First-principles data

layer of adsorbed CO on the Al/Cu-terminated (101) facet of θ-CuAl2, surface cell area 1.41 nm²; r2SCAN+rVV10//rev-vdW-DF2 (remark: not checked against measurements; the surface itself rearranges); mean adsorption energy per adsorbate (negative if bound) (8.5 per nm²): -0.92 eV; mean adsorption energy per adsorbate (negative if bound) (10.7 per nm²): -0.86 eV; mean adsorption energy per adsorbate (negative if bound) (12.8 per nm²): -0.78 eV
AlCl overlayer on Rh(100), surface cell area 1.16 nm²; r2SCAN+rVV10//rev-vdW-DF2 (remark: not checked against measurements; a forced packing, past saturation); mean adsorption energy per adsorbate (negative if bound) (13.8 per nm²): -3.26 eV